First-principles data

tetragonal PtS(101), 12.1 Å film by LAK -> ionization potential 5.5 eV
MgZn2Te3 (Imm2), (100) surface, 10.9 Å film by WC -> ionization potential 5.4 eV